Simulation summary

- CuMg(SeO4)2 (P21/c), (10-2) surface, ending in O over half a plane of Cu and O, from the bulk band edges: r2SCAN ionization potential 8.05 eV
- BaCu3O4 (Cmmm, orthorhombic), (111) face, top layer O, then Cu, from the bulk band edges: HSE06 ionization potential 5.02 eV
- Nd3CuSnS7 (P63, hexagonal), (10-10) face, top layer S, then S and Nd, from the bulk band edges: HSE06 (remark: 4f levels left out) ionization potential 6.13 eV
- K2GeF6 (P-3m1), (0001) surface, ending in K over 3 F, from the bulk band edges: r2SCAN ionization potential 8.36 eV